{"compound": "BaVS3", "space_group": "#36", "system": "(010) facet, 11.4 Å thick", "method": "r²SCAN", "remark": "doubtful: this method may have relaxed the cell to another structure than the given one", "ionisation energy [eV]": 3.97}